Simulation summary

[DFT-r2SCAN] monoclinic La15Ni8O32 (space group Cm, monoclinic), B interstitial defect: interstitial boron binding energy = 3.47 eV, excess volume of the cell with one added B atom over the pristine cell = 25.7 Å3, ΔM_tot of the cell on adding one B atom = 3 μ_B
[DFT-r2SCAN] monoclinic Ni5Pt7 (space group C2/m, monoclinic), B interstitial defect: interstitial boron binding energy = 0.14 eV, excess volume of the cell with one added B atom over the pristine cell = 8.2 Å3, ΔM_tot of the cell on adding one B atom = -1.51 μ_B
[DFT-r2SCAN] orthorhombic NbW5 (space group Cmmm, orthorhombic), B interstitial defect: interstitial boron binding energy = -1.53 eV, excess volume of the cell with one added B atom over the pristine cell = 10.6 Å3, ΔM_tot of the cell on adding one B atom = 0.00 μ_B
[DFT-r2SCAN] Zr8N7 (space group C2/m), interstitial B: interstitial boron binding energy = 0.94 eV, excess volume of the cell with one added B atom over the pristine cell = 4.7 Å3, ΔM_tot of the cell on adding one B atom = 0.00 μ_B
[DFT-r2SCAN] monoclinic BaCu10P4 (space group C2/m, monoclinic), B interstitial defect: interstitial boron binding energy = -1.42 eV, excess volume of the cell with one added B atom over the pristine cell = 17.9 Å3, ΔM_tot of the cell on adding one B atom = 0.00 μ_B
[DFT-PBEsol] triclinic Zr7N8 (space group P-1, triclinic), B interstitial defect: interstitial boron binding energy = -1.24 eV, excess volume of the cell with one added B atom over the pristine cell = 0.2 Å3, ΔM_tot of the cell on adding one B atom = 0.00 μ_B
[DFT-r2SCAN] trigonal Fe5Ge (space group P-3m1, trigonal), B interstitial defect: interstitial boron binding energy = -1.19 eV, excess volume of the cell with one added B atom over the pristine cell = 7.3 Å3, ΔM_tot of the cell on adding one B atom = -1.5 μ_B
[DFT-r2SCAN] Ta3Ga2N (space group P4132), interstitial B: interstitial boron binding energy = -3.06 eV, excess volume of the cell with one added B atom over the pristine cell = 10.5 Å3, ΔM_tot of the cell on adding one B atom = 0.00 μ_B
[DFT-r2SCAN] cubic perovskite SrTaO3, B interstitial defect: interstitial boron binding energy = -2.41 eV, excess volume of the cell with one added B atom over the pristine cell = 4.1 Å3, ΔM_tot of the cell on adding one B atom = 0.00 μ_B
[DFT-PBEsol] rhombohedral Hf12ZrN7 (space group R-3, rhombohedral), B interstitial defect: interstitial boron binding energy = 1.63 eV, excess volume of the cell with one added B atom over the pristine cell = 5.6 Å3, ΔM_tot of the cell on adding one B atom = 0.00 μ_B
[DFT-r2SCAN] L12 Ni3Ge, B interstitial defect: interstitial boron binding energy = -0.30 eV, excess volume of the cell with one added B atom over the pristine cell = 9.2 Å3, ΔM_tot of the cell on adding one B atom = -1.53 μ_B
[DFT-r2SCAN] Ni25Si9 (space group P-3), interstitial B: interstitial boron binding energy = -0.15 eV, excess volume of the cell with one added B atom over the pristine cell = 4.8 Å3, ΔM_tot of the cell on adding one B atom = 0.00 μ_B